| Formula | System | Theory | Remark | Result |
|---|---|---|---|---|
| amorphous As2Se3 network | reaction Se-Se + H2 → Se-H + H-Se of one molecule with one Se-Se bond, single bond picked as typical, 2.36 Å, attacked Se with Se/As neighbour counts 1/1, leaving Se with Se/As counts 1/1, angle 108° to the bond | transition-state theory on r²SCAN+rVV10 | not checked against measurements; a learned potential made the glass; other bonds change too; may be several orders of magnitude too high; no tunnelling or back reaction | log10 of the reaction rate constant k in s⁻¹ at 25 °C, starting from the molecular precursor state beside the bond -3.6; log10 per-bond rate (s⁻¹, equilibrated with 1 bar of gas, 25 °C) -19.4 |
| F diffusing outward at the Cu(100) surface | the most weakly bound atom of an adsorbed layer of 5.1 F atoms/nm² (3 per cell), with the others left on the surface, from its most stable site 2.15 to 4.3 Å deep to that on the surface | RPBE + harmonic transition-state theory on rescaled rev-vdW-DF2 geometries and vibrations | not checked against measurements; metastable, as a structure with another adatom moved lies lower; a lower route may have been missed; a lower minimum on the inner side makes the barrier from there higher; the saddle leads to a state with another adatom moved | base-10 logarithm of the rate constant in s⁻¹ at 200 °C 10.2; base-10 logarithm of the rate constant in s⁻¹ at 300 °C 10.6; base-10 logarithm of the rate constant in s⁻¹ at 400 °C 10.9 |
| outward transport of nitrogen atoms at the ZrSi2 (021) facet terminated by silicon | cell axes with c < a < b, adsorbed N at 9.8 nm⁻² (6/cell), least-bound atom only, rest left on the surface, outward from its best site 2.58–5.16 Å into the slab to its best site in the top 2.58 Å | RPBE + harmonic transition-state theory on rescaled rev-vdW-DF2 geometries and vibrations | not checked against measurements; the layer reconstructs the surface, and other reconstructions may be lower | base-10 logarithm of the rate constant in s⁻¹ at 200 °C 7.9; base-10 logarithm of the rate constant in s⁻¹ at 300 °C 8.8; base-10 logarithm of the rate constant in s⁻¹ at 400 °C 9.5 |
| amorphous ZnSnO3 network | reaction Zn-O + NH3 → Zn-NH2 + H-O of one molecule with one Zn-O bond, at one 1.96 Å bond picked for a low product, with the attacked Zn bonded to 4 O, and the leaving O to 3 Zn and 1 Sn at angles of 98°, 109° and 148° to the bond | transition-state theory on r²SCAN+rVV10 | not checked against measurements; a learned potential made the glass; other bonds change too; may be several orders of magnitude too high; the search is unsure in glasses with a metal; includes the molecule's move from another atom, where it may react more easily; the attacked bond doesn't fully break; no tunnelling or back reaction | log10 of the reaction rate constant k in s⁻¹ at 25 °C, starting from the molecular precursor state beside the bond -4.5 |
| amorphous La2Si2O7 network | reaction Si-O + HF → Si-F + H-O of one molecule with one Si-O bond, one typical scissile bond of 1.61 Å, first coordination shell of the attacked Si: 4 O, of the leaving O: 1 Si, 3 La at 94°, 96° and 145° from the bond | transition-state theory on r²SCAN+rVV10 | not checked against measurements; a learned potential made the glass; other bonds change too; may be several orders of magnitude too high; the search is unsure in glasses with a metal; includes the molecule's move from another atom, where it may react more easily; rough, as the saddle's unstable mode wasn't resolved; the attacked bond doesn't fully break; no tunnelling or back reaction | log10 of the reaction rate constant k in s⁻¹ at 25 °C, starting from the molecular precursor state beside the bond -8.3 |
| hydrogen in-diffusion at Rh(100) | weakest-bound adatom at 15.5 H/nm² coverage (9 per cell), other adatoms staying on the surface, most stable site within 2.15 Å of the surface → most stable site at 2.15–4.3 Å depth, tunneling neglected | RPBE + harmonic transition-state theory on rescaled rev-vdW-DF2 geometries and vibrations | not checked against measurements | base-10 logarithm of the rate constant in s⁻¹ at 200 °C 8.2; base-10 logarithm of the rate constant in s⁻¹ at 300 °C 9.0; base-10 logarithm of the rate constant in s⁻¹ at 400 °C 9.5 |
| bulkward diffusion of O at tetragonal-phase MoSi2(110) (Mo/Si termination) | 5 O adatoms per cell (9.3 per nm²), the least tightly bound one going from its lowest-energy adsorbed state to its lowest-energy absorbed state up to 2.15 Å deep, the rest staying on the surface | BEEF-vdW + harmonic transition-state theory on rescaled rev-vdW-DF2 geometries and vibrations | not checked against measurements; a whole plane shifted sideways, so it may depend on the slab's size; the highest saddle may be that of a move along the surface; the saddle leads to a state with a displaced host atom; the saddle leads to a state with another adatom moved | base-10 logarithm of the rate constant in s⁻¹ at 200 °C 3.9; base-10 logarithm of the rate constant in s⁻¹ at 300 °C 5.5; base-10 logarithm of the rate constant in s⁻¹ at 400 °C 6.7 |
| inward diffusion of O at the Si/Ti-terminated TiSi(210) surface | axes b < c < a, 1.0 O atoms/nm², from its most stable site on the surface to that up to 2.15 Å deep | rev-vdW-DF2 + harmonic transition-state theory | not checked against measurements | base-10 logarithm of the rate constant in s⁻¹ at 200 °C -8.4; base-10 logarithm of the rate constant in s⁻¹ at 300 °C -4.7; base-10 logarithm of the rate constant in s⁻¹ at 400 °C -2.1 |
| N diffusing outward at the Ru(10-11) surface | 1.5 N atoms/nm², from the most stable subsurface site within 2.15 Å of the surface to the most stable surface site | RPBE + harmonic transition-state theory on rescaled rev-vdW-DF2 geometries and vibrations | the same calculation in rev-vdW-DF2 missed its lab check | base-10 logarithm of the rate constant in s⁻¹ at 200 °C 11.8; base-10 logarithm of the rate constant in s⁻¹ at 300 °C 12.0; base-10 logarithm of the rate constant in s⁻¹ at 400 °C 12.2 |
| amorphous Nb2O5 | reaction Nb-O + H2 → Nb-H + H-O of one molecule with one Nb-O bond, at one 1.88 Å bond picked for a low transition state and for a low product, with the attacked Nb bonded to 5 O, and the leaving O to 2 Nb at an angle of 99° to the bond | transition-state theory on r²SCAN+rVV10 | not checked against measurements; a learned potential made the glass; the search is unsure in glasses with a metal; reducing the cations instead may be far more favourable; the attacked bond doesn't fully break; no tunnelling or back reaction | log10 of the reaction rate constant k in s⁻¹ at 400 °C, starting from the molecular precursor state beside the bond 9.8; log10 per-bond rate (s⁻¹, equilibrated with 1 bar of gas, 400 °C) -1.3; log10 of the reaction rate constant k in s⁻¹ at 900 °C, starting from the molecular precursor state beside the bond 11.1; log10 per-bond rate (s⁻¹, equilibrated with 1 bar of gas, 900 °C) 2.1 |
| near-surface diffusion of F deeper into Al/Rh-terminated RhAl(110) | the most weakly bound atom of an adsorbed layer of 10.6 F atoms/nm² (8 per cell), with the others left on the surface, from its most stable site on the surface to that 2.15 to 4.3 Å deep | rev-vdW-DF2 + harmonic transition-state theory | not checked against measurements; the layer reconstructs the surface, and other reconstructions may be lower; metastable, as a structure with another adatom moved lies lower | base-10 logarithm of the rate constant in s⁻¹ at 200 °C -33.8; base-10 logarithm of the rate constant in s⁻¹ at 300 °C -25.7; base-10 logarithm of the rate constant in s⁻¹ at 400 °C -20.1 |
| amorphous ZrO2 | reaction Zr-O + H2S → Zr-SH + H-O of one molecule with one Zr-O bond, at one 2.23 Å bond picked for a low transition state, with the attacked Zr bonded to 6 O, and the leaving O to 4 Zr at angles of 96°, 100° and 121° to the bond | transition-state theory on r²SCAN+rVV10 | not checked against measurements; a learned potential made the glass; other bonds change too; the search is unsure in glasses with a metal; includes the molecule's move from another atom, where it may react more easily; the attacked bond doesn't fully break; no tunnelling or back reaction | log10 of the reaction rate constant k in s⁻¹ at 400 °C, starting from the molecular precursor state beside the bond 12.2; log10 of the reaction rate constant k in s⁻¹ at 900 °C, starting from the molecular precursor state beside the bond 12.6 |
| inward diffusion of S at the Sc-terminated ScSi(010) surface | axes c < a < b, 1.7 S atoms/nm², from its most stable site on the surface to that up to 2.15 Å deep | r²SCAN+rVV10 + harmonic transition-state theory on rescaled rev-vdW-DF2 geometries and vibrations | not checked against measurements; run without spin, though it may be magnetic; a whole plane shifted sideways, so it may depend on the slab's size; a lower route may have been missed; the saddle leads to a state with a displaced host atom | base-10 logarithm of the rate constant in s⁻¹ at 200 °C -31.9; base-10 logarithm of the rate constant in s⁻¹ at 300 °C -24.3; base-10 logarithm of the rate constant in s⁻¹ at 400 °C -18.9 |
| amorphous InGaZnO4 | reaction Ga-O + CH3OH → Ga-OCH3 + H-O of one molecule with one Ga-O bond, at one 1.84 Å bond picked for a low product, with the attacked Ga bonded to 4 O, and the leaving O to 2 Ga and 1 Zn at angles of 111° and 123° to the bond | transition-state theory on r²SCAN+rVV10 | not checked against measurements; a learned potential made the glass; other bonds change too; may be several orders of magnitude too high; the search is unsure in glasses with a metal; includes the molecule's move from another atom, where it may react more easily; rough, as the saddle's unstable mode wasn't resolved; no tunnelling or back reaction | log10 of the reaction rate constant k in s⁻¹ at 25 °C, starting from the molecular precursor state beside the bond 0.9 |
| inward diffusion of O at the Al/Ru-terminated RuAl(110) surface | the most weakly bound atom of an adsorbed layer of 10.5 O atoms/nm² (8 per cell), with the others left on the surface, from its most stable site on the surface to that up to 2.15 Å deep | r²SCAN+rVV10 + harmonic transition-state theory on rescaled rev-vdW-DF2 geometries and vibrations | not checked against measurements; the slab may have a lower magnetic state; the saddle leads to a state with another adatom moved | base-10 logarithm of the rate constant in s⁻¹ at 200 °C -1.5; base-10 logarithm of the rate constant in s⁻¹ at 300 °C 1.0; base-10 logarithm of the rate constant in s⁻¹ at 400 °C 2.8 |